* amorphous Si3N4 film surface with NH2 and NH site densities of 4.3 and 4.3 nm⁻², respectively, reaction N-H* + Ru(EtCp)2 → N-Ru(EtCp)* + EtCpH (Ru(EtCp)2 = bis(ethylcyclopentadienyl)ruthenium) at a full inhibitor layer of 1,2-ethanedithiol (bound by ethanedithiol + NH2* → C2H5S2* + NH3; 3.4 per nm²), less one molecule per cell,, lateral cell area 1.16 nm², under 10 Pa of gas: transition-state theory on HSE06-D3(BJ)//r²SCAN+rVV10 (remark: not checked against measurements; a lower path may exist; an unconfirmed saddle; its edge-sharing tetrahedra may be unusually reactive; one patch of a glass that a learned potential made; the reference layer relaxed to a lower form; the slab has a lower form; with estimated vibrations) log10 of the surface reaction rate constant relative to the adsorbed state, k in s⁻¹, T = 250 °C -15.3
* amorphous MoO3 with 4.1 OH per nm² (a model of molybdenum's native oxide), carrying the product of Ru(PhEt)(Et-chd) → Ru(PhEt)* + Et-chd, reaction Ru(PhEt)* + H2 → RuH(PhEt)* + H* (with that H on an atom that held the fragment), slab cell with a surface area of 1.46 nm²: HSE06-D3(BJ)//r²SCAN+rVV10 (remark: not checked against measurements; a lower path may exist; from a constrained structure, not a true saddle; one patch of a glass that a learned potential made; the precursor's own reaction is doubtful) saddle-point energy relative to the isolated reactants 0.30 eV